compound & case & method & remark & result \\
\hline
gas-phase reaction RuBr3 + H2 → RuHBr2 + HBr & - & ωB97M(2)//PBE0-D3(BJ) & not checked against measurements & heat of reaction at 298 K (ΔH, negative if exothermic) 40.7 kJ mol⁻¹ \\
Au_4 on single-layer MoS2 & minimum-energy configuration found, non-reacted with the surface & PBEsol & the same calculation in r2SCAN+rVV10 missed its lab check & binding energy per atom relative to isolated adatoms (positive = bound) 1.34 eV; detachment energy of one atom to an isolated adatom 2.04 eV; ΔE per atom relative to bulk metal 1.40 eV; Eb/n relative to isolated gas-phase atoms (positive = bound) 2.33 eV; reaction energy for dissociation into adsorbed fragments of 2 and 2 atoms 1.27 eV \\
hydrogen–titanium neutral-atom pair in isolation & pair energy minus the sum of the isolated-atom energies, lowest state found & scalar-relativistic PBE0 & not checked against measurements & pair potential V(r) at r = 0.6 Å 38.50 eV; pair potential V(r) at r = 0.7 Å 22.77 eV; pair potential V(r) at r = 0.8 Å 13.80 eV; pair potential V(r) at r = 0.9 Å 8.298 eV; pair potential V(r) at r = 1 Å 4.698 eV; pair potential V(r) at r = 1.1 Å 2.184 eV \\
interstitial H near the SiO2/4H-SiC interfaces on both polar faces & 1.5 Å into the amorphous SiO2 from interface 2, the C face, (000-1), of 4H-SiC against SiO2, bonded to 2 O at charge +1, bonded to 1 O at charge -1, Fermi level at the VBM of 4H-SiC, against H2 molecules & HISS & one site in one model; includes a wider rearrangement of the stack; the H stays a proton, with its electrons on the stack's own atoms; not converged with the cell's size; its depth differs with its charge; not checked against measurements & formation energy, charge state -1 2.90 eV \\